{"formula": "orthorhombic Co₃Si", "sg": "Cmcm", "case": "(001) slab, t_film = 5.5 Å", "xc": "DFT (r2SCAN)", "work function [eV]": 4.82}
{"formula": "Ba4Ag2N", "case": "(010) film, about 12 Å thick (on the ordered crystal's own axes), with Sr for the outermost Ba", "xc": "GAM", "work function [eV]": 2.49}
{"formula": "orthorhombic chromium diarsenide", "sg": "Cmc2₁", "case": "(010) slab, t_film = 17.0 Å", "xc": "MS-B86bl", "remark": "doubtful: it includes the strain energy of another functional's geometry", "surface energy [J/m2]": 0.91}
{"formula": "TaCrAlC", "case": "(101̄0)-oriented film, around 8 Å in thickness, indices relative to the ordered structure's axes, outermost Al exchanged for Si", "xc": "hybrid DFT (HSE06)", "D(E) averaged from about 0.2 eV below to about 0.2 eV above E_F [states/eV per atom]": 0.233, "spin polarization ratio near the Fermi energy [%]": -17.22, "highest spin moment of any atom [Bohr magnetons]": 2.838}
{"formula": "monoclinic RbK₃Cu₂As₂", "sg": "Pm", "case": "Vac_As× center (8-fold site), 32 atoms/cell", "xc": "RS-DDH", "total spin magnetic moment of the cell [Bohr magnetons]": 1, "highest spin moment of any atom [Bohr magnetons]": 0.033}
{"formula": "Pd3AgZn", "sg": "C2/m", "case": "neutral C interstitial, 30-atom cell", "xc": "DFT (r2SCAN)", "largest host-atom relaxation distance [Å]": 0.079}
{"formula": "cubic Fr₂Se", "sg": "Fm3̄m", "case": "(110) slab, t_film = 6.0 Å", "xc": "GAM", "computed E_g (direct) [eV]": 0.876}
{"formula": "tetragonal Pd₂AgGa", "sg": "P4/mmm", "case": "(110) slab, t_film = 8.2 Å", "xc": "DFT (PBEsol)", "remark": "doubtful", "D(E) averaged from about 0.2 eV below to about 0.2 eV above E_F [states/eV per atom]": 0.340}
{"formula": "tetragonal MnPtCu₂", "sg": "I4/mmm", "case": "(100) slab, t_film = 3.7 Å", "xc": "r²SCAN+rVV10", "highest spin moment of any atom [Bohr magnetons]": 4.360}
{"formula": "monoclinic Hf₂Sn₂S₇Se", "sg": "Pm", "case": "Vac_S× center (site 7 of 7), 24 atoms/cell", "xc": "rVV10", "computed HOMO-LUMO gap [eV]": 0.000}
{"formula": "trigonal Mg₃La₃AuIn₂", "sg": "P31m", "case": "Mg_In× center, 27 atoms/cell", "xc": "optB86b-vdW", "D(E) averaged from about 0.4 eV below to about 0.4 eV above E_F [states/eV per atom]": 0.891}
{"formula": "GaAl3P4", "sg": "Amm2", "case": "neutral Al vacancy (site 2 of 2), 32-atom cell", "xc": "DFT (r2SCAN)", "remark": "doubtful: the moment doesn't fit the electron count, so bands are partly filled on this k-mesh", "total spin magnetic moment of the cell [Bohr magnetons]": 1.666, "highest spin moment of any atom [Bohr magnetons]": 0.301}
{"formula": "Sc3AuAl2", "sg": "P4/mmm", "case": "(110) surface, 4.8 Å film", "xc": "hybrid DFT (HSE06)", "remark": "doubtful: it includes the strain energy of another functional's geometry", "surface energy [J/m2]": 1.37}
{"formula": "tetragonal WPt₈", "sg": "I4/mmm", "case": "Pd_Pt center (next to 10 Pt and 2 W), sublattice concentration 1/24", "xc": "r²SCAN+SOC", "remark": "doubtful: it includes the strain energy of another functional's geometry", "energy of substitution [eV]": -0.06}
{"formula": "tetragonal BaIr₂B₂", "sg": "I4/mmm", "case": "(101) slab, t_film = 3.7 Å", "xc": "DFT (PBEsol)", "surface energy [J/m2]": 1.61}
{"formula": "tetragonal LaPd₆Te₂", "sg": "I4mm", "case": "(100) slab, t_film = 8.2 Å", "xc": "BEEF-vdW", "D(E) averaged from about 0.2 eV below to about 0.2 eV above E_F [states/eV per atom]": 0.573}